Simulation summary

compound; symmetry; system; theory; remark; electron affinity [eV]
GaIn5Se5Te; Cm, monoclinic; two-dimensional crystal, 1-layer; HISS; doubtful; 4.02